DFT-LDA predicts that LuNiBC (P4/nmm, tetragonal) has a density of states within about 0.2 eV of the Fermi level of 0.197 states/eV per atom.
DFT (PBE) gives W<sub>3</sub>Nb (Pm-3m, cubic) a formation energy of 0.48 eV/atom.
r2SCAN meta-GGA predicts that AlCu<sub>3</sub> (P-6m2, hexagonal) has a resistivity times mean free path, ρλ (in the basal plane) of 11.36 10⁻¹⁶ Ω m² and a resistivity times mean free path, ρλ (along c) of 9.949 10⁻¹⁶ Ω m².
DFT (PBEsol) predicts that ordered InSb<sub>0.25</sub>P<sub>0.75</sub> (P-43m, cubic) has a bulk modulus of 58 GPa.